Computed values

Crystal  Symmetry  Case  Functional  Remark  Result
4H-carborundum  P6₃mc, #186  Cl(C)–Hᵢ complex, most favourable atomic arrangement for each defect charge  r2SCAN  not checked against measurements  lowest eigenvalue of the elastic dipole tensor in charge state +2, with the Fermi level at the VBM (positive for lattice expansion) 13.0 eV; middle principal elastic dipole moment at charge +2, Fermi level at VBM (sign convention: positive expands the crystal) 21.6 eV; highest elastic dipole principal value for the defect with charge +2, Fermi level at the top of the valence band (expansion positive) 22.8 eV
AlN (aluminium nitride)  -  Hf(Al)–V(Al) complex, most favourable atomic arrangement for each defect charge  r2SCAN  not checked against measurements  lowest eigenvalue of the elastic dipole tensor in charge state -1, with the Fermi level at the VBM (positive for lattice expansion) -4.2 eV; middle principal elastic dipole moment at charge -1, Fermi level at VBM (sign convention: positive expands the crystal) 21.4 eV; highest elastic dipole principal value for the defect with charge -1, Fermi level at the top of the valence band (expansion positive) 22.8 eV